First-principles data

Task: estimate the DFT (PBEsol) result for a neutral Ba vacancy in Ba<sub>2</sub>SrIn<sub>2</sub>As<sub>4</sub> (No. 2) (periodic cell with 36 atoms).
Answer: calculated gap between filled and empty levels 0.000 eV

Task: estimate the DFT (LDA) result for the (100) surface plane of KCO<sub>2</sub>H (No. 63) (11.7 Å thick).
Answer: electron affinity 3.16 eV

Q: What does DFT (r2SCAN) give for the (10-10) surface of WCo (P63/mmc) (12.4 Å film)?
A: The work function is 4.82 eV.

Q: What does hybrid DFT (HSE06) give for Co<sub>3</sub>IrPt<sub>4</sub>Si<sub>4</sub> (No. 121)?
A: The calculated band gap is 0.00 eV.

Q: What does hybrid DFT (HSE06) give for a neutral Ta vacancy (15-fold site) in Ta4Al3 (P6/mmm) (28-atom cell)?
A: The density of states within about 0.4 eV of the Fermi level is 0.533 states/eV per atom.

Q: What does DFT (PBEsol) give for Hf substituting for Cu in CuPN2 (I-42d) (1 in 10)?
A: The substitution energy is 2.61 eV.

Q: What does hybrid DFT (HSE06) give for a neutral Se vacancy (site 1 of 2) in a sheet of Mo<sub>2</sub>SSe<sub>2</sub>Te (periodic cell with 36 atoms) (remark: doubtful)?
A: The ionization energy is 5.04 eV.

Q: What does optB88-vdW give for a neutral Ag vacancy in NbAgIn<sub>2</sub> (No. 123) (periodic cell with 32 atoms)?
A: The density of states within about 0.4 eV of the Fermi level is 0.401 states/eV per atom.

Q: What does DFT (r2SCAN) give for Cs<sub>2</sub>InCrI<sub>2</sub>Cl<sub>4</sub> (No. 139)?
A: The net magnetic moment is 0.30 μB/atom.

Task: estimate the hybrid DFT (HSE06) result for a neutral Zn vacancy in Sr<sub>2</sub>MnZnO<sub>2</sub>S<sub>2</sub> (No. 8) (periodic cell with 32 atoms).
Answer: calculated widest gap near the Fermi level 1.060 eV, calculated gap between filled and empty levels 0.577 eV, net spin moment of the cell 0.000 μB and largest spin moment on one atom 4.356 μB

Q: What does r2SCAN+rVV10 give for the (110) surface plane of TaMoNiAl (No. 216) (4.3 Å thick)?
A: The surface energy is 2.38 J/m2.

Task: estimate the hybrid DFT (HSE06) result for the (001) surface plane of NiGe (No. 129) (9.6 Å thick).
Answer: calculated band gap 0.00 eV

Task: estimate the DFT (r2SCAN) result for Ru substituting for Ni in Hf<sub>3</sub>Co<sub>7</sub>Ni<sub>2</sub> (No. 12) (1 of 6 replaced) (remark: doubtful: two programs disagree under PBEsol).
Answer: net spin moment of the cell 27.31 μB and largest spin moment on one atom 1.597 μB

Q: What does hybrid DFT (HSE06) give for a neutral Zr-on-Ba antisite in Ba<sub>2</sub>ZrTiO<sub>6</sub> (No. 225) (30-atom supercell, referenced to the pure elements) (remark: doubtful: the cell isn't fully relaxed)?
A: The formation energy is 2.62 eV.

Q: What does HSE06+D3(BJ) give for Hf<sub>4</sub>TaSe<sub>10</sub> (No. 12)?
A: The density of states within about 0.4 eV of the Fermi level is 0.216 states/eV per atom.

Q: What does TASK give for a film, in (110) orientation, of WIr (t ≈ 8 Å, outermost Ir atoms replaced with Rh)?
A: The density of states within about 0.2 eV of the Fermi level is 0.719 states/eV per atom.

Task: estimate the hybrid DFT (HSE06) result for the (110) surface plane of K<sub>2</sub>MnHgCl<sub>6</sub> (No. 2) (10.8 Å thick) (remark: not the ground state; doubtful: the cells may differ in a second way, such as a distortion that only some of them made, so their differences needn't come from the stated change).
Answer: calculated band gap 3.44 eV

Q: What does DFT (PBEsol) give for the (11-20) surface plane of GaB<sub>3</sub>N<sub>3</sub>P (No. 156) (4.3 Å thick)?
A: The ionization energy is 5.09 eV.

Task: estimate the HISS result for the (11-20) surface plane of Mg<sub>2</sub>Pb<sub>2</sub>SnS<sub>5</sub> (No. 160) (3.9 Å thick).
Answer: ionization energy 5.83 eV

Task: estimate the TM result for Si5Ge3SnC (Cm) (remark: doubtful: it includes the strain energy of another functional's geometry).
Answer: formation energy 0.22 eV/atom

Task: estimate the DFT (PBEsol) result for a neutral Te interstitial in TiSn<sub>3</sub>S<sub>4</sub>Te<sub>4</sub> (No. 12) (periodic cell with 36 atoms).
Answer: density of states within about 0.4 eV of the Fermi level 0.418 states/eV per atom

Q: What does DFT (r2SCAN) give for a neutral Ga vacancy in Ca<sub>2</sub>AuGa (No. 225) (periodic cell with 32 atoms)?
A: The density of states within about 0.4 eV of the Fermi level is 0.545 states/eV per atom.

Task: estimate the hybrid DFT (HSE06) result for Sb substituting for Ga in chalcopyrite CuGaTe<sub>2</sub> (No. 122) (1 of 10 replaced) (remark: doubtful: it includes the strain energy of another functional's geometry).
Answer: substitution energy 2.06 eV

Q: What does HSE12s give for HfTiIr<sub>4</sub>Zn<sub>2</sub> (No. 123) (remark: doubtful)?
A: The density of states within about 0.4 eV of the Fermi level is 0.094 states/eV per atom.